Calculated properties

gaseous Bi(OtBu)⁺ (doublet, cation of: (tert-butoxo)bismuth) was studied in ωB97X-D3(BJ), where its Hirshfeld charge on the Bi atom equals 0.91 e, its Hirshfeld charge on the tert-butoxo ligand equals 0.09 e, its Hirshfeld spin population on the Bi atom equals 0.92 and its Hirshfeld spin population on the tert-butoxo ligand equals 0.08. Within ωB97X-D3(BJ), gaseous Bi(NMe2)⁻ (doublet, anion of: (dimethylamido)bismuth) is found to have a Hirshfeld charge on the Bi atom of -0.54 e, a Hirshfeld charge on the dimethylamido ligand of -0.46 e, a Hirshfeld spin population on the Bi atom of 0.89 and a Hirshfeld spin population on the dimethylamido ligand of 0.12. Within ωB97X-D3(BJ), gaseous Bi(OMe)3⁺ (doublet, cation of: trimethoxobismuth) is found to have a Hirshfeld charge on the Bi atom of 0.92 e, a least positive Hirshfeld charge on one methoxo ligand of -0.11 e, a most positive Hirshfeld charge on one methoxo ligand of 0.29 e, a Hirshfeld spin population on the Bi atom of 0.01, a lowest Hirshfeld spin population on one methoxo ligand of 0.00 and a highest Hirshfeld spin population on one methoxo ligand of 0.98. gaseous BiCl⁺ (doublet, cation of: bismuth monochloride) was studied in ωB97X-D3(BJ), where its Hirshfeld charge on the Bi atom equals 0.99 e, its Hirshfeld charge on the Cl atom equals 0.01 e, its Hirshfeld spin population on the Bi atom equals 0.91 and its Hirshfeld spin population on the Cl atom equals 0.09. gaseous BiCl⁻ (doublet, anion of: bismuth monochloride) was studied in ωB97X-D3(BJ), where its Hirshfeld charge on the Bi atom equals -0.56 e, its Hirshfeld charge on the Cl atom equals -0.44 e, its Hirshfeld spin population on the Bi atom equals 0.95 and its Hirshfeld spin population on the Cl atom equals 0.05. Within ωB97X-D3(BJ), gaseous BiI⁻ (doublet, anion of: bismuth monoiodide) (remark: a ground state's spin is unsure) is found to have a Hirshfeld charge on the Bi atom of -0.57 e, a Hirshfeld charge on the I atom of -0.43 e, a Hirshfeld spin population on the Bi atom of 0.94 and a Hirshfeld spin population on the I atom of 0.06. Within ωB97X-D3(BJ), gaseous BiPh3⁺ (doublet, cation of: triphenylbismuth) is found to have a Hirshfeld charge on the Bi atom of 0.61 e, a Hirshfeld charge on each phenyl ligand of 0.13 e, a Hirshfeld spin population on the Bi atom of 0.52 and a Hirshfeld spin population on each phenyl ligand of 0.16. Within ωB97X-D3(BJ), gaseous Bi(NMe2)2 (name: bis(dimethylamido)bismuth) is found to have a Hirshfeld charge on the Bi atom of 0.34 e, a Hirshfeld charge on each dimethylamido ligand of -0.17 e, a Hirshfeld spin population on the Bi atom of 0.79 and a Hirshfeld spin population on each dimethylamido ligand of 0.10.